With DFT (r2SCAN), we obtain for PdSiSe [P213] a cell volume per atom of 17.8 Å^3/atom.
Calculations on Mo3Ir3Si [P6_3/m, hexagonal] with r²SCAN+rVV10 yield a cell volume per atom of 14.4 Å^3/atom.
Calculations on CoIrSi2 [P2_1/m, monoclinic] with DFT (r2SCAN) yield a cell volume per atom of 12.7 Å^3/atom.
Calculations on ScMoGa5Ge [Cmmm, orthorhombic] with DFT (r2SCAN) yield a cell volume per atom of 15.9 Å^3/atom.
Calculations on LiHoGe2Te4 [Cmmm] with r²SCAN+rVV10 yield a cell volume per atom of 27.1 Å^3/atom.
Calculations on Hf2TaN2 [P4/nmm, tetragonal] with DFT (r2SCAN) yield a cell volume per atom of 13.1 Å^3/atom.
With r²SCAN+rVV10, we obtain for Cs2MgZnAs2 [P-4m2, tetragonal] a cell volume per atom of 28.7 Å^3/atom.
With DFT (r2SCAN), we obtain for Nb2AuC [P6_3/mmc, hexagonal] a cell volume per atom of 15.0 Å^3/atom.
Calculations on AgBeAlTe3 [C222_1, orthorhombic] with r²SCAN+rVV10 yield a cell volume per atom of 27.6 Å^3/atom.
Calculations on YAgF4 [P3, trigonal] with DFT (r2SCAN) yield a cell volume per atom of 12.9 Å^3/atom.
With r²SCAN+rVV10, we obtain for Zr2O2SeS [P2_1, monoclinic] a cell volume per atom of 16.0 Å^3/atom.
With r²SCAN+rVV10, we obtain for Li6LaSb2As [R3m, rhombohedral] a cell volume per atom of 19.5 Å^3/atom.